First-principles data

Q: What does PET-OMAD-S (machine-learned potential) give for TiSn3S4Te2Se2 in C2/m?
A: The compression modulus is 37 GPa.